DFT results

* uncovered (0001) surface of the hexagonal phase of La₂O₃, ordered monolayer of C6H6O (R-OH → RO* + H*, R = phenyl, H* on a surface anion), 3.74 molecules per square nanometre, with 2 in the computational cell: r2SCAN+rVV10 on rev-vdW-DF2 geometries (remark: this kind of calculation missed its lab check; such changes were mostly too negative; includes a rearrangement of the surface) work function shift relative to the uncoated surface, from the vacuum potential step in the absence of band bending -0.66 eV
* gas-phase abstraction Ti(N(CH3)2)2Cl2 + CH3 → Ti(CH3NCH2)(N(CH3)2)Cl2 + CH4: PBE0-D3(BJ)//ωB97X-D3(BJ) (remark: the same calculation in ωB97M-V missed its lab check on transition metals' reaction enthalpies) enthalpy of reaction at 298 K -102.0 kJ/mol
* rock salt Zn0.67Mg0.33O with In on 12.5% of the cation sites and compensating vacancies on 6.25% of the cation sites, stress-free, one quasi-random Zn23Mg16In6O48 cell: r2SCAN+rVV10 volume/cation 19.73 Å^3
* α-quartz silicon(IV) oxide, Sn_Si–N_O complex, charge-state-specific ground-state geometry: DD-r2SCAN (remark: the supercell may bias an open shell's anisotropy; not checked against measurements) strain derivative of the formation energy in charge state 0 under tensile biaxial strain in the (001) plane -69 meV/%, rate of change of the formation energy with uniaxial-stress tensile strain along [100], q = 0, lowest value over orientations -60 meV/%, strain derivative of the defect formation energy for uniaxial stress along [100] (tensile strain positive), charge state 0, maximum over defect orientations 8 meV/%
* amorphous GaZnO_x (Ga/Zn = 2/1), Zn atom (bonded to 4 O at 1.90 to 2.09 Å), melt-quench model no. 4, without defects: LAK on r2SCAN geometries (remark: such values missed their lab check; a learned potential made the glass) ⁶⁷Zn NMR quadrupolar coupling parameter C_Q -21.0 MHz
* monoclinic hafnium(IV) oxide, Sn_Hf–Sn_Hf complex, charge -1, spin 1/2, about C1 symmetry, nucleus: O with 3 Hf at 2.12 to 2.20 Å and 1 Sn at 2.36 Å, 2.36 Å from the atom with the most spin: PBEsol on HSE06 geometries (remark: this charge is never the stable one; the sign means little, as η is near 1) nuclear quadrupole coupling constant of ¹⁷O -0.90 MHz
* antipolar orthorhombic (Pbca) HfO2 with N on 1.56% of the anion sites and F on 1.56% of the anion sites, Hf₃₂O₆₂NF supercell, cell shape and volume relaxed to zero stress: HSE06 on r2SCAN+rVV10 geometries (remark: not checked against measurements) energy relative to the polar o-phase (Pca2_1) -11.8 meV per formula unit
* HF cleavage of Si-C in Si(OH)₃-CF₃(aq), a cluster model of a low-κ film as made or after plasma, microsolvated by 3 extra waters, 1 mol/L etchant, associative route: ωB97M-V/C-PCM//B3LYP-D4 (remark: this method missed its lab check; the change with temperature is unreliable) log₁₀(k_TST/s⁻¹) per bond (80 °C, [etchant] = 1 M) -1.5
* aqueous species Bi(C₂H₈N₂)(OH)(H₂O)₄²⁺, pentagonal bipyramidal, singlet, ligand bound by 2 amine N; ligand, in any protonation state: ethylenediamine: ωB97M-V/SMD//B3LYP-D4 with 12 explicit outer waters net intrinsic atomic orbital charge of the outer-sphere water molecules 0.27 e
* gas-phase abstraction by NH₂ from Al(CH₃CH(CH₃)O)(CH₃)₂, giving Al(CH₃CH(CH₂)O)(CH₃)₂ + NH₃: PW6B95-D3(BJ)//ωB97X-D3(BJ) (remark: the same calculation in ωB97M-V missed its lab check on activation energies; the saddle lies below the separated products) enthalpy of the doublet transition state relative to the separated reactants at 298 K -63.8 kJ/mol
* reaction Ir(MeCp)(chd)* + O* → Ir(cyclo[C(CH2)CHCHCHCH])(chd)* + OH* on Ir(100), chd: 1,3-cyclohexadiene: optB88-vdW//rev-vdW-DF2 (remark: the same calculation in rev-vdW-DF2 missed its lab check; an adsorbate's ring lies on the surface, and has nearly left its metal) Ea relative to separately adsorbed reactants 1.01 eV
* clean GaP(110), neutral Be atom on Ga's site, 1.25 nm² cell: HSE06-D3(BJ)//r2SCAN+rVV10 (remark: r2SCAN+rVV10 missed its lab check; its electronic state is in doubt) energy change on moving the atom from the sixth layer to the top layer -0.27 eV, total-energy difference E_2nd layer − E_6th layer -0.02 eV, total-energy difference E_3rd layer − E_6th layer -0.06 eV, E(layer 4) − E(layer 6) -0.04 eV
* 2H-phase WSe₂ (P63/mmc) with 1.56% Cl-for-Se substitution (dopant concentration 5.0×10²⁰ cm⁻³), bulk layered structure, periodically repeated neutral impurities, r2SCAN+rVV10 lattice of the pure host, spin-orbit coupling not included: TASK on r2SCAN+rVV10 geometries (remark: not checked against measurements; its carriers are neither clearly free nor bound) conduction valley energy at k = K + 0.25(H − K) relative to the CBM in the undoped host 0.096 eV, change on doping of the conduction-band valley energy at 0.25 from K to H relative to EC 0.064 eV, undoped-host depth of the valence-band extremum at K below the valence-band edge 0.222 eV, shift on doping of the K hole-valley depth below the valence band maximum -0.007 eV
* Si3≡Si• dangling bond near the HfO₂/Si(001) interface, 0.7 Å into the Si from interface 2, the lower (001) face of Si against HfO2, total charge 0, reaction: Si• + HF → Si-F + H: HISS (remark: one path at one site in one model; the released atom ends up bonded, not free; more than one step, with one saddle converged; the reactants have a lower arrangement; a carrier stays in the bands, so the reacting atoms have another charge; not checked against measurements) barrier for the forward reaction 0.25 eV
* chlorine adatom on tungsten (100): r2SCAN+rVV10 (remark: this method missed its lab check on barriers; a lower route may have been missed; the slab's magnetism may be an artefact) surface migration energy by the hopping mechanism, easiest direction 0.379 eV, second-lowest directional hopping barrier for surface diffusion 0.410 eV
* aqueous Si(OH)F₂-GeH₃ + HF₂⁻ reaction (Si–Ge cleavage, SiGe cluster model), microsolvated by 3 extra waters, 1 mol/L etchant, associative route: r2SCAN-D4/SMD//B3LYP-D4 (remark: this method missed its lab check; ωB97M-V's barriers for Ge and SiGe are far above those from measured etch rates) activation free energy at 25 °C (largest rise from the reactants or any earlier minimum) 37.3 kJ/mol, log₁₀(k_TST/s⁻¹) per bond (25 °C, [etchant] = 1 M) 6.3